Crystal & Symmetry & Case & Theory & Remark & Result \\
\hline
BaSrBi & Imm2 & - & PBE & doubtful & arithmetic mean of the Voigt and Reuss shear moduli 14.95 GPa; Hill-averaged Young's modulus 36.83 GPa; ν (Hill average) 0.232; isotropic aggregate VP 2.779 km s⁻¹; polycrystalline transverse sound velocity 1.642 km s⁻¹; θD^el 154.2 K \\
alpha-GeSe & Pnma & nanosheet, 4L & rev-vdW-DF2 & - & mean nearest-neighbour (NN) spacing 2.573 angstrom; thickness t measured between outermost atomic centres 19.18 angstrom; average layer-to-layer distance 5.517 angstrom \\